tetragonal Cs2Mg2PSb (P4mm, no. 99) by M06 => calculated bandgap energy 2.21 eV
beta-cristobalite O2Si (I-42d, no. 122), +3% [110]/[001] shear strain by DD-r²SCANH => calculated bandgap energy 10.52 eV [experimental value: unstrained O2Si (phase not stated): band gap 9.0 eV (indirect)]
rhombohedral N6Ta3TiV2 (R32, no. 155) by DFT (r2SCAN) => calculated bandgap energy 0.00 eV
KCuH2 (C2/m), +1% uniaxial strain along [001] by hybrid DFT (HSE06) => calculated bandgap energy 2.24 eV